Calculated properties

Y4BS3 in Cmmm | HSEsol | mean atomic volume: 20.3 Å³ per atom
Sn2SSe3 in P3m1, Al substituting for Sn (site 1 of 4), 1 in 12 | rVV10 | substitution energy: -0.65 eV
NbW3S7Te in P3m1, N substituting for S (site 4 of 7), 1 in 21 | rVV10 | substitution energy: 1.67 eV
hexagonal intermetallic SrAuAg in #187 | HSE | calculated band gap: 0.00 eV
orthorhombic intermetallic Nb6WIr in #38, Sn replacing Nb (Sn(Nb)) (site 2 of 4), x_Sn = 4.17% | HSE | mean density of states in a window of roughly ±0.4 eV centred on EF: 0.493 states/eV per atom
trigonal intermetallic Y3Pd2Zn in #164, neutral missing Y atom (V(Y)) (next to 7 Pd, 6 Y and 1 Zn), 36-atom supercell, elemental reference states | HSE (remark: doubtful: it includes the strain energy of another functional's geometry) | formation energy E_f: 1.10 eV
wolframite-type FeMoO4(001) surface in #13, 4.9 Å thick film | r²SCAN | net spin moment: 0.67 μB per atom
tetragonal In3SbSe2 in #139, neutral antisite Sb on the In sublattice (Sb(In)) (next to 1 Sb and 5 Se), 30-atom supercell, elemental reference states | r²SCAN | formation energy E_f: 1.20 eV